DFT results

Crystal  Space group  Theory  Result
LaFeO3  Imma  r2SCAN  average on-site plus induced spin moment μs per Fe 4.7 μ_B
Sn4FeMg  I4/mcm  r2SCAN  average on-site plus induced spin moment μs per Fe 1.71 μ_B
Ca3NiMnO6  R-3c  r2SCAN+U  average on-site plus induced spin moment μs per Ni 2 μ_B; average on-site plus induced spin moment μs per Mn 3 μ_B
PdTlI2Br6  P1  r2SCAN+rVV10  average on-site plus induced spin moment μs per Pd 0.80 μ_B
RhMnLi3O6  C2  r2SCAN+U  average on-site plus induced spin moment μs per Mn 3 μ_B; average on-site plus induced spin moment μs per Rh 2 μ_B
VRbBrCl4  C2/m  r2SCAN+U+rVV10  average on-site plus induced spin moment μs per V 1 μ_B
FeTiAs  P-62m  r2SCAN  average on-site plus induced spin moment μs per Fe 1.8 μ_B
Rb3CrO8  I-42m  r2SCAN  average on-site plus induced spin moment μs per Cr 1 μ_B
PdP3O9  Cc  r2SCAN  average on-site plus induced spin moment μs per Pd 1 μ_B
FeAlF5  Immm  r2SCAN+U  average on-site plus induced spin moment μs per Fe 4 μ_B
MoHoSr2O6  P2_1/c  r2SCAN+U  average on-site plus induced spin moment μs per Mo 1 μ_B
MnLaO4  I4_1/amd  r2SCAN+U  average on-site plus induced spin moment μs per Mn 2 μ_B